Simulation summary

| Compound | Space group | Theory | Result | experiment |
|---|---|---|---|---|
| LiTlS | P4/nmm, #129 | r2SCAN+rVV10, averaged at 300 K | ⟨m$_{h}$*⟩ 0.79 m₀ | - |
| scheelite-type barium molybdate | - | r2SCAN, averaged at 300 K | ⟨m$_{h}$*⟩ 4.48 m₀ | - |
| GaBN$_{2}$ | R$\bar{3}$m, #166 | r2SCAN, averaged at 300 K | ⟨m$_{h}$*⟩ 0.774 m₀ | - |
| Ga7Si2P7 | Pmm2 | r2SCAN, averaged at 300 K | ⟨m$_{h}$*⟩ 0.39 m₀ | - |
| RhTeCl | C2/m, #12 | r2SCAN, averaged at 300 K | ⟨m$_{h}$*⟩ 1.34 m₀ | - |
| Ba$_{2}$HgTeO$_{6}$ | I4/m, #87 | r2SCAN+rVV10, averaged at 300 K | ⟨m$_{h}$*⟩ 1.30 m₀ | - |
| BiHgI5 | P4/n | r2SCAN+rVV10, averaged at 300 K | ⟨m$_{h}$*⟩ 1.49 m₀ | - |
| Ca$_{4}$GeS$_{5}$ | I4/mmm, #139 | a calculation of effective masses (r2SCAN on HSE06's structure, without spin-orbit coupling) | ⟨m$_{h}$*⟩ 0.20 m₀; electron DOS mass 0.94 m₀; electron effective mass in the lightest direction 0.16 m₀; energy of the next band above the CBM at the same k-point, relative to the CBM 0.47 eV; density of states effective mass of holes m$_{dh}$ 0.87 m₀; smallest principal effective mass of holes 0.13 m₀ | - |
| bismuth sulfochloride (BiSCl) | Pnma, #62 | r2SCAN, averaged at 300 K | ⟨m$_{h}$*⟩ 1.91 m₀ | - |
| KZnSb | P6$_{3}$/mmc, #194 | r2SCAN+rVV10, averaged at 300 K | ⟨m$_{h}$*⟩ 0.34 m₀ | - |
| NaAg$_{3}$O$_{2}$ | Ibam, #72 | r2SCAN, averaged at 300 K | ⟨m$_{h}$*⟩ 1.10 m₀ | - |
| Sn$_{4}$TeSe$_{3}$ | Pm, #6 | r2SCAN, averaged at 300 K | ⟨m$_{h}$*⟩ 0.38 m₀ | - |
| chalcopyrite copper aluminum diselenide | - | a calculation of effective masses (r2SCAN on HSE06's structure, without spin-orbit coupling) | ⟨m$_{h}$*⟩ 1.07 m₀; electron DOS mass 0.16 m₀; electron effective mass in the lightest direction 0.16 m₀; largest principal value of the conduction-band effective mass tensor 0.17 m₀; energy of the next band above the CBM at the same k-point, relative to the CBM 0.65 eV; density of states effective mass of holes m$_{dh}$ 1.10 m₀ | - |
| CdSb2Br2 | P-3m1 | r2SCAN+D4, averaged at 300 K | ⟨m$_{h}$*⟩ 0.38 m₀ | - |
| LuInGa$_{2}$O$_{6}$ | P$\bar{1}$, #2 | r2SCAN, averaged at 300 K | ⟨m$_{h}$*⟩ 4.71 m₀ | - |
| Tl$_{2}$Al$_{2}$Sb$_{2}$O$_{7}$ | P$\bar{3}$m1, #164 | a calculation of effective masses (r2SCAN on HSE06's structure, without spin-orbit coupling) | ⟨m$_{h}$*⟩ 5.66 m₀; electron DOS mass 0.89 m₀; electron effective mass in the lightest direction 0.53 m₀; largest principal value of the conduction-band effective mass tensor 0.66 m₀; energy of the next band above the CBM at the same k-point, relative to the CBM 1.12 eV; density of states effective mass of holes m$_{dh}$ 14.78 m₀ | - |
| digallium pentatelluride (Ga$_{2}$Te$_{5}$) | I4/m, #87 | r2SCAN+rVV10, averaged at 300 K | ⟨m$_{h}$*⟩ 0.49 m₀ | - |
| Ba2HfS4 | I4/mmm | r2SCAN+rVV10, averaged at 300 K | ⟨m$_{h}$*⟩ 1.02 m₀ | - |
| cristobalite-type boron phosphate | - | a calculation of effective masses (r2SCAN on HSE06's structure, without spin-orbit coupling) | ⟨m$_{h}$*⟩ 5.42 m₀; electron DOS mass 0.57 m₀; electron effective mass in the lightest direction 0.57 m₀; largest principal value of the conduction-band effective mass tensor 0.58 m₀; energy of the next band above the CBM at the same k-point, relative to the CBM 1.32 eV; density of states effective mass of holes m$_{dh}$ 15.02 m₀ | - |
| SrP$_{3}$ | C2/m, #12 | r2SCAN, averaged at 300 K | ⟨m$_{h}$*⟩ 0.62 m₀ | - |
| rhombohedral yttrium oxychloride | - | r2SCAN, averaged at 300 K | ⟨m$_{h}$*⟩ 2.38 m₀ | - |
| tetragonal double perovskite strontium zinc tungstate | - | r2SCAN, averaged at 300 K | ⟨m$_{h}$*⟩ 1.07 m₀ | - |
| Ge$_{2}$TeI$_{2}$ | R$\bar{3}$m, #166 | r2SCAN, averaged at 300 K | ⟨m$_{h}$*⟩ 0.37 m₀ | - |
| Li$_{3}$SnSb$_{3}$Te$_{7}$ | R3, #146 | r2SCAN+rVV10, averaged at 300 K | ⟨m$_{h}$*⟩ 0.23 m₀ | - |
| InSn$_{2}$I$_{4}$Cl | I4/mcm, #140 | r2SCAN, averaged at 300 K | ⟨m$_{h}$*⟩ 1.13 m₀ | - |
| boron phosphide (BP) | R3m, #160 | r2SCAN, averaged at 300 K | ⟨m$_{h}$*⟩ 0.417 m₀ | - |
| LaCuOSe | P4/nmm | r2SCAN, averaged at 300 K | ⟨m$_{h}$*⟩ 0.872 m₀ | LaCuOSe (P4/nmm): hole mass 1.6 m_e (1.7e+21 carriers per cm³, 298 K, Mg-doped, degenerate p-type, epitaxial film, free-carrier absorption) |
| GaSCl | Pnnm | r2SCAN+D4, averaged at 300 K | ⟨m$_{h}$*⟩ 2.31 m₀ | - |
| Mg$_{3}$Ga$_{2}$O$_{6}$ | C2/m, #12 | a calculation of effective masses (r2SCAN on HSE06's structure, without spin-orbit coupling) | ⟨m$_{h}$*⟩ 1.91 m₀; electron DOS mass 0.33 m₀; electron effective mass in the lightest direction 0.32 m₀; largest principal value of the conduction-band effective mass tensor 0.35 m₀; energy of the next band above the CBM at the same k-point, relative to the CBM 3.68 eV; density of states effective mass of holes m$_{dh}$ 4.63 m₀ | - |
| SnLaSbO6 | R3, No. 146 | a calculation of effective masses (r2SCAN on HSE06's structure, without spin-orbit coupling) | ⟨m$_{h}$*⟩ 2.17 m₀; electron DOS mass 0.43 m₀; electron effective mass in the lightest direction 0.36 m₀; largest principal value of the conduction-band effective mass tensor 0.48 m₀; energy of the next band above the CBM at the same k-point, relative to the CBM 2.92 eV; density of states effective mass of holes m$_{dh}$ 4.65 m₀ | - |
| Ac$_{2}$O$_{2}$Te | Amm2, #38 | r2SCAN+rVV10, averaged at 300 K | ⟨m$_{h}$*⟩ 0.69 m₀ | - |
| K$_{2}$Zr(BO$_{3}$)$_{2}$ | R$\bar{3}$m, #166 | r2SCAN, averaged at 300 K | ⟨m$_{h}$*⟩ 1.82 m₀ | - |